{"compound": "NbSnS3Se", "space_group": "P3m1, #156", "system": "neutral vacant S site (site 1 of 3), 24-atom cell, from the pure elements", "method": "optB88-vdW", "remark": "doubtful: it includes the strain energy of another functional's geometry", "E_f [eV]": 1.3}
{"compound": "AgCuS2", "space_group": "P21/c, #14", "method": "GGA-PBE", "minimum nearest-neighbour distance [Å]": 2.267}
{"compound": "MgGeCS", "space_group": "Pmm2, #25", "method": "r²SCAN", "calculated widest gap in the density of states around E_F [eV]": 0.767, "calculated gap between the highest occupied and lowest unoccupied levels [eV]": 0.767}
{"compound": "ordered In0.5Al0.5P", "space_group": "Pmn21, #31", "method": "GFN1-xTB (tight binding)", "atomic volume [Å³ per atom]": 24}
{"compound": "SrAl4", "space_group": "I4/mmm, #139", "system": "neutral vacant Sr site, 25-atom cell, Sr-rich", "method": "r²SCAN", "remark": "doubtful: it includes the strain energy of another functional's geometry", "E_f [eV]": 2.9}
{"compound": "Zn2HfSnO6 (0 1 0)", "space_group": "P21/c, #14", "system": "8.0 Å film", "method": "GGA-PBEsol", "ionization potential (IP) [eV]": 6.5}
{"compound": "ZnSnN2 (11-20)", "space_group": "P3m1, #156", "system": "5.1 Å film", "method": "GGA-PBEsol", "ionization potential (IP) [eV]": 5.4}
{"compound": "wurtzite AlAs (10-10)", "space_group": "P63mc, #186", "system": "13.9 Å film", "method": "HSE06@PBE", "electron affinity χ [eV]": 3.6, "experiment": "AlAs (F-43m): electron affinity = 3.5 eV (approximate value)"}